First-principles data

water-solvated [Ta(CHO2)(OH)4(H2O)] complex, distorted octahedral, singlet, ligand bound by 1 carboxyl O; ligand, in any protonation state: formate by B3LYP-D4/C-PCM with no outer waters => length of the bond between Ta and the carboxyl O of the ligand 2.128 Å, shortest Ta–O(hydroxo) bond distance 1.918 Å, longest Ta–OH bond length 1.944 Å, r(Ta–O_water) 2.282 Å